DFT results

| Compound | Space group | System | Theory | Remark | Result |
|---|---|---|---|---|---|
| the gas-phase protolysis Co(tmeda)Cl2 + HI → Co(tmeda)ClI + HCl | - | tmeda: tetramethylethylenediamine | PW6B95-D3(BJ)//ωB97X-D3(BJ) | the same calculation in ωB97M-V missed its lab check on activation energies | ΔH‡(298 K) from separated reactants on the quartet surface -6.4 kJ/mol |
| gas-phase reaction GeH3(SH) → GeH3 + SH | - | - | a collision-limit estimate on ωB97M(2)//PBE0-D3(BJ) | not checked against measurements | maximum possible log10 k∞ at 200 °C, k∞ in s⁻¹ -19.0; maximum possible log10 k∞ at 300 °C, k∞ in s⁻¹ -12.7; maximum possible log10 k∞ at 400 °C, k∞ in s⁻¹ -8.3 |
| Al2O3/Ga-terminated GaAs(001) | - | O atom (bonded to 1 Ga at 1.85 Å and 2 Al at 1.88 to 1.92 Å; 1.1 Å into the amorphous Al2O3 from the interface) in a stack | PBEsol ΔSCF on HSE06 geometries | atoms' shifts narrowly missed their lab check; one small model of the interface | O 1s CLS vs. mean BE inside a-Al2O3 -1.05 eV; O 1s binding energy shift without final-state screening, measured from the average line inside the amorphous Al2O3 -0.16 eV; final-state screening component of the O 1s XPS shift from the mean line in the bulk-like region of the amorphous Al2O3 -0.89 eV |
| a-InGaZnO4 cooled at a rate of 3 × 10¹² K/s | - | O atom (bonded to 3 In and 1 Zn; 3.29 Å from the defect) at interstitial H (charge -1; as H on metal; nearest metals In at 1.8 Å, Ga at 1.9 Å, Ga at 2.5 Å, Ga at 2.8 Å and In at 3.8 Å) | HSE06 on r2SCAN geometries | such values missed their lab check; a learned potential made the glass; usually not the lowest form at this charge; includes a lasting rearrangement of the glass | ¹⁷O NMR quadrupolar coupling parameter C_Q -3.10 MHz |
| two CsCl-type NiAl(110) electrodes joined by 6.9 S atoms per nm² | - | stacking from bottom to top, close-packed rows parallel | RPBE | the same calculation in r2SCAN missed its lab check; an idealized interface | minimum work of separation 0.65 J/m2 |
| Ga2O3 | C2/m | β-gallia-type structure, axes b < c < a, β = 104°, in shear on (100) along [011], other stresses relaxed | r2SCAN meta-GGA | on a k-mesh that may miss the band edges | calculated band gap at 17.5% shear strain 2.34 eV; calculated band gap at 21% shear strain 2.16 eV; calculated band gap at 21.9% shear strain 2.13 eV; calculated band gap at 22.3% shear strain 2.12 eV |
| aqueous cleavage of the Si-H bond of Si(AsH2)(SiH3)(OH)-H (a cluster model of silicon with arsenic) by F⁻ | - | associative alternative to the lowest reaction path identified, at 1 M etchant with 3 more explicit waters | r2SCAN-D4/SMD//B3LYP-D4 | this method missed its lab check | Gibbs free energy barrier at 25 °C (largest rise from the reactants or any preceding minimum) 69.2 kJ/mol |
| Ga-Y co-doped wurtzite AlN with 16.7% Ga and 16.7% Y on the cation sites | - | zero stress, one Al32Ga8Y8N48 special quasirandom structure (SQS) | HSE06 hybrid DFT | the same calculation in r2SCAN+rVV10 missed its lab check | electronic dielectric constant in the basal plane 4.73; optical dielectric constant along the c-axis 4.83 |
| magnesium–rubidium neutral-atom pair in isolation | - | lowest state identified, negative values mean the rubidium end is negative | scalar-relativistic r2SCAN | - | dipole moment μ at an interatomic distance of 1.1 Å 5.35 D; dipole moment μ at an interatomic distance of 1.2 Å 5.68 D; dipole moment μ at an interatomic distance of 1.3 Å 5.90 D; dipole moment μ at an interatomic distance of 1.4 Å 6.06 D; dipole moment μ at an interatomic distance of 1.5 Å 6.19 D; dipole moment μ at an interatomic distance of 1.6 Å 6.34 D |
| wurtzite Al0.67Sc0.33N co-doped with Zn on 8.33% of cation sites and O on 8.33% of anion sites | - | zero stress, one Al28Sc16Zn4N44O4 special quasirandom structure (SQS) | r2SCAN+rVV10 | - | static k value perpendicular to the c-axis at fixed strain 9.45; static relative permittivity ε_r along c at constant strain 16.09 |
| gas-phase dissociation HfCl3(OiPr)⁻ → HfCl3⁻ + OiPr | - | - | ωB97M-V//ωB97X-D3(BJ) | not checked against measurements | dissociation energy at 0 K 4.74 eV |
| dried amorphous SiO2 substrate with exposed, strained silicon sites and 1.4 × 10¹⁴ free OH groups per cm² | - | N atom (in C9H17N2Zr; bonded to 2 C and Zr; N-C 1.44 to 1.46 Å, N-Zr 2.05 Å) of reacted ZrCp(NMe2)3 (split into C9H17N2Zr (on O) and C2H6N (on Si)), adsorption density 0.69 nm⁻² | PBEsol ΔSCF on r2SCAN+rVV10 geometries | its lab check passed, but had no case like this; one small patch, and a learned potential made the glass; the surface is metastable, as it has a lower form; other products may be lower | N 1s XPS binding energy referred to the vacuum level of the surface before adsorption and calibrated to a single measured peak 403.40 eV |
| Σ37 (610)[001] symmetric tilt grain boundary in CsCl-type IrAl | - | - | r2SCAN meta-GGA | - | radius of the largest empty sphere, measured to the nearest atom center 2.30 Å |
| Rh_Ta substitutional defect in amorphous TaN | - | average over sites | r2SCAN meta-GGA | not checked against measurements; a learned potential made the glass | ΔE_sub, reference: bulk Rh, bulk Ta 2.03 eV |
| gaseous BCl2(NCO) | - | name: dichloro(isocyanato)borane | binary-encounter-Bethe (BEB) theory on Hartree-Fock orbitals with an ωB97M-V threshold | not checked against measurements | maximum total electron-impact ionization cross section 11.1 Å²; electron kinetic energy at the ionisation cross-section peak (E_peak) 82 eV |
| monoclinic HfO2 | P2_1/c | defect pair of interstitial N and interstitial H, spin state with total moment 1 μB for defect charge +3 and 0 μB for defect charge +2, metastable form of the defect at charge +2 | HISS | the pair isn't bound at some charges; such values missed their lab check | vertical emission energy for radiative capture of an electron by the defect in charge state +3 2.04 eV; vertical photoionization energy for electron emission from charge state +2 6.16 eV |
| Mo(111) with adsorbed MoCl2 | - | - | rev-vdW-DF2 | some starts fell apart, so it may be short-lived | shortest Mo-Mo bond length at the adsorbate/surface interface 2.50 Å; shortest Cl–Mo bond length between adsorbate and surface 2.44 Å; intra-adsorbate Mo–Cl bond length 2.50 Å |
| OH-terminated amorphous Al2O3 (7.2 OH nm⁻²) | - | bis(cyclopentadienyl)cobalt adsorbed, supercell area of 1.11 nm² | transition-state theory on HSE06-D3(BJ)//r2SCAN+rVV10 | not checked against measurements; one patch of a glass that a learned potential made; the slab has a lower form | k_B T² d ln k_des/dT for molecular desorption at 250 °C 0.83 eV; log10 of the first-order rate constant for molecular desorption in s⁻¹ at 150 °C 7.1; log10 of the first-order rate constant for molecular desorption in s⁻¹ at 250 °C 9.0; log10 of the first-order rate constant for molecular desorption in s⁻¹ at 350 °C 10.2; log10 of the first-order rate constant for molecular desorption in s⁻¹ at 450 °C 11.1 |
| H2S adsorbed on the clean GaSb(110) surface | - | coverage 0.63 × 10¹⁴ cm⁻², molecular state | r2SCAN+rVV10 | - | E_def(surface) 0.11 eV; ΔE_def of the adsorbate 0.02 eV; interaction energy between the deformed adsorbate and the deformed surface -0.91 eV; ΔE_c,nl on adsorption (nonlocal dispersion term) -0.16 eV; ZPE change on adsorption 0.06 eV; highest harmonic vibrational frequency of the adsorbate 2411 1/cm |
| gaseous ZnCl(NMe2) | - | name: chloro(dimethylamido)zinc | binary-encounter-Bethe (BEB) theory on Hartree-Fock orbitals with an ωB97M-V threshold | not checked against measurements | total ionization cross section at an incident electron energy of 10 eV 0.341 Å²; total ionization cross section at an incident electron energy of 12 eV 0.683 Å²; total ionization cross section at an incident electron energy of 15 eV 2.00 Å²; total ionization cross section at an incident electron energy of 20 eV 4.84 Å²; total ionization cross section at an incident electron energy of 30 eV 8.96 Å²; total ionization cross section at an incident electron energy of 50 eV 12.5 Å² |
| BCl3/AlN(0001) with NH2 and NH3 on the top-layer Al atoms in a 3:1 ratio | - | coverage 1.00 × 10¹⁴ cm⁻², molecular state | HSE06-D3//r2SCAN+rVV10 | not checked against measurements; the slab has an unscreened polarization field | E_slab+ads − E_slab − E_ads,free -1.04 eV |
| Ni2Ge | P6_3/mmc | at the r2SCAN equilibrium geometry | HSE06 hybrid DFT | the lattice has imaginary phonons at 295 K in one or more functionals | a-axis ρ₀λ figure of merit in the constant-mean-free-path approximation 7.90 ×10⁻¹⁶ Ω m²; ρ₀λ product along c (constant mean free path approximation) 9.70 ×10⁻¹⁶ Ω m²; ρ_0λ from the directionally averaged conductivity in the constant-mean-free-path approximation 8.42 ×10⁻¹⁶ Ω m² |
| otherwise H-terminated Si(001)-(2×1) with a top layer of Ge | - | reaction Cl* + H* → HCl(g) (recombinative desorption; both atoms leave one Ge atom) with both atoms from the first of two neighbouring top atoms that aren't dimerised (GeH-Cl and GeH-H), surface supercell of 2.36 nm² | ωB97M-V//r2SCAN+rVV10 | r2SCAN+rVV10 missed its lab check on barriers | activation barrier 2.16 eV; reverse barrier from the adsorbed products 0.74 eV |
| NH2* + O* → NH* + OH* step on the (100) surface of CoSi with mixed Co/Si termination | - | - | harmonic transition-state theory on optB88-vdW//rev-vdW-DF2 | the same calculation in rev-vdW-DF2 missed its lab check on barriers | log10 of the forward rate constant in s⁻¹ at 200 °C, per site at unit coverages 1.8; log10 of the forward rate constant in s⁻¹ at 300 °C, per site at unit coverages 3.8; log10 of the forward rate constant in s⁻¹ at 400 °C, per site at unit coverages 5.2; log₁₀(k_−1/s⁻¹), reverse step, per site with θ = 1 for each reacting adsorbate, T = 300 °C 7.2 |
| gas-phase dissociative ionization e⁻ + LaH(OMe)2 → La(OMe)2⁺ + H + 2 e⁻ | - | - | r2SCAN-D4//ωB97X-D3(BJ) | not checked against measurements | E_th (thermochemical, 0 K) 7.45 eV |
| 4H-SiC | - | interstitial O, spin state with total moment 1 μB for defect charge -1 and 0 μB for defect charge -2, metastable form of the defect at charge -1 | r2SCAN meta-GGA | one charge is never the lowest (negative U); such energies were too low in their lab check | vertical emission energy for radiative capture of an electron by the defect in charge state -1 1.31 eV; vertical excitation energy from the VBM to the defect level, initial charge state -1 1.30 eV |
| interstitial H in amorphous In-Ga oxide (In:Ga = 3:1) | - | - | HSE06 (relaxed in HSE06) | a learned potential made the glass; not checked against measurements; leaves out levels buried in the valence band; some of its traps are shallow in r2SCAN, and may ionise in a larger cell | standard deviation over sites of the filled Kohn-Sham defect level (charge -1, as a hydroxyl beside two trapped electrons) 0.29 eV |
| electron-induced heterolysis SnF(NH2)3 → SnF(NH2)2⁺ + NH2⁻ in the gas phase | - | - | r2SCAN-D4//ωB97X-D3(BJ) | not checked against measurements | E_th (thermochemical, 0 K) 9.98 eV |
| a regular O atom near the interface of amorphous Al2O3 on bixbyite In2O3(001) | - | 3.0 Å into the amorphous Al2O3 from interface 1, total charge +1, reaction: O-H → H on another O, sought towards the channel's middle | HISS | one path at one site in one model; not checked against measurements | forward energy barrier 0.25 eV; reverse barrier 0.72 eV; ΔE = E_final − E_initial -0.47 eV |
| the reaction Ru(C6H6)(chd)(g) + 5 CH3CH2OH(g) → Ru(s) + 5 CH3CHO(g) + 6 C2H4(g) | - | chd: 1,3-cyclohexadiene | r2SCAN+rVV10//rev-vdW-DF2 | this method missed its lab check, putting depositions too far uphill | ZPE-uncorrected reaction energy (electronic energies only) 5.42 eV; free energy of reaction, ΔG_r, at 200 °C and a partial pressure of 1 bar for each gas 0.39 eV; free energy of reaction, ΔG_r, at 300 °C and a partial pressure of 1 bar for each gas -0.50 eV; free energy of reaction, ΔG_r, at 400 °C and a partial pressure of 1 bar for each gas -1.39 eV |
| Au adsorbed on free-standing monolayer 1T-SnS2 | - | - | rev-vdW-DF2 | not checked against measurements | E_form (neutral, fcc Au reference) 1.35 eV |
| OH-terminated amorphous TiO2 (4.1 OH nm⁻²) | - | reaction O-H* + Hf(NMe2)4 → O-Hf(NMe2)3* + HNMe2 (Hf(NMe2)4 = tetrakis(dimethylamido)hafnium) at a full inhibitor layer of 3-hexyne (bound by hexyne + H* → C6H11*; 2.7 per nm²), less one molecule per cell,, supercell area 1.46 nm², p_gas = 10 Pa | transition-state theory on r2SCAN+rVV10 | not checked against measurements; from a constrained structure, not a true saddle; one patch of a glass that a learned potential made; the separated products may be too high; the top may be a constrained point on the way into the layer; with estimated vibrations | log10 of the net rate per site in s⁻¹ at 150 °C, ignoring competing reactions 2.0; log10 of the net rate per site in s⁻¹ at 250 °C, ignoring competing reactions 1.0; log10 of the net rate per site in s⁻¹ at 350 °C, ignoring competing reactions 0.4 |